DFT results

DFT (PBE) run on LaY (P4/nmm), (101) surface finished: surface energy γ = 0.84 J/m2
DFT (r2SCAN) run on SrSm2S2F4 (P-4m2), (001) surface finished: surface energy γ = 0.61 J/m2